Simulation summary

the product complex of the gas-phase ligand exchange TiF4 + AlH3 → TiHF3 + AlH2F, singlet by ωB97X-D3(BJ) → scissile Ti–F bond distance 2.02 Å, Mayer bond order of the Ti–F bond broken in the reaction 0.38, scissile Al–H bond distance 3.78 Å, Mayer bond order of the Al–H bond broken in the reaction 0.00, separation of the titanium and hydrogen atoms between which the reaction forms a bond 1.65 Å, Mayer bond order of the Ti–H bond formed in the reaction 0.98
intermediate in the gas-phase formation of TiClF3 and Al(CH3)2F from TiF4 and Al(CH3)2Cl via ligand exchange, spin multiplicity 1, containing both the breaking and the forming bonds by ωB97X-D3(BJ) → scissile Ti–F bond distance 2.03 Å, Mayer bond order of the Ti–F bond broken in the reaction 0.39, scissile Al–Cl bond distance 2.34 Å, Mayer bond order of the Al–Cl bond broken in the reaction 0.52, separation of the titanium and chlorine atoms between which the reaction forms a bond 2.38 Å, Mayer bond order of the Ti–Cl bond formed in the reaction 0.70
gas-phase reaction TiF4 + HCOOH → Ti(HCOO)F3 + HF by ωB97X-D3(BJ) → reacting Ti-F bond length in reactant 1 1.74 Å, Mayer bond order of the first reactant's reacting titanium–fluorine bond 0.98, Hirshfeld charge of Ti in the first reactant 0.84 e, separation between the H and O atoms of the second reactant's reacting bond 0.97 Å, MBO of the reacting H–O bond in reactant 2 0.95
gaseous TiF(OH)⁺, doublet, cation of: fluoro(hydroxo)titanium by ωB97X-D3(BJ) → Ti-F internuclear distance 1.740 Å, Ti-O internuclear distance 1.738 Å, F–Ti–O angle 139 deg